r²SCAN with independent particles and G0W0's gap, where absorption reaches 1 per μm gives Na<sub>3</sub>Nb<sub>3</sub>O<sub>6</sub>(BO<sub>3</sub>)<sub>2</sub> (Cc) (gap: G0W0, wavelength: 589, thickness: 500) (remark: by direct transitions alone, 0.09 eV above the indirect gap) a photon energy at α = 1 × 10⁴ cm⁻¹ of 5.23 eV. GGA-PBE gives Ba<sub>2</sub>FeTiO<sub>6</sub> (I4/mmm) a maximum atomic magnetic moment μ<sub>max</sub> of 2.77 μB, a saturation magnetisation μ_0M_s of 0.00 T and a min(E<sub>non</sub>-FM) − E<sub>FM</sub> of -20.7 meV per magnetic atom. r²SCANh gives Ca<sub>2</sub>LaH<sub>7</sub> (Imm2) a formation energy per atom of -0.68 eV atom⁻¹. r²SCAN+U+rVV10 gives Tl<sub>3</sub>MoCl<sub>5</sub> (Pc) a magnetization M of 0.00 μB per atom. r²SCAN+rVV10 predicts that Cs2SnO2Se (Cmcm) has a volumetric mass density of 5.40 g cm⁻³, an energy relative to the most stable decomposition products of -27 meV atom⁻¹ and an atomisation energy per atom of 3.90 eV atom⁻¹. r²SCAN predicts that BaThO<sub>3</sub> (barium thorate) (Imma) has a magnetization M of 0.00 μB per atom. GGA-PBE predicts that MgV<sub>2</sub>O<sub>6</sub> (magnesium metavanadate) (C2/m) has a magnetization M of 0.00 μB per atom. As measured, MnBr2 (P-3m1) has a density of 4.385 g/cm³ (CdI2 type, 298 K, pycnometry in toluene). r²SCAN+U predicts that MnBr<sub>2</sub> (manganese(II) bromide) (P-3m1) has a volumetric mass density of 4.17 g cm⁻³ and an energy relative to the most stable decomposition products of -247 meV atom⁻¹. PBEsol+DMFT at 600 K, paramagnetic predicts that LiMnF<sub>4</sub> (P2<sub>1</sub>/c) (double counting: following, kelvin: 600) has a DMFT gap in the paramagnetic phase of 3.0 eV, a maximum persistent local moment μ<sub>loc</sub> (one Cartesian component, paramagnetic DMFT) of 3.9 μB and a maximum DMFT instantaneous local moment √⟨m_z²⟩ of 3.98 μB. HSEsol gives MgCd<sub>2</sub>TeO<sub>6</sub> (R3) a computed E<sub>g</sub> of 3.40 eV. r²SCAN+rVV10, from the elastic constants gives La<sub>3</sub>SbSe<sub>3</sub> (C2) a v<sub>L</sub> (polycrystal) of 4.14 km/s, a polycrystalline transverse sound velocity of 2.33 km/s and a Debye temperature θ<sub>D</sub> calculated from elastic constants of 253 K. HSE predicts that FrSrSb (P4/nmm) has a computed E<sub>g</sub> of 1.64 eV.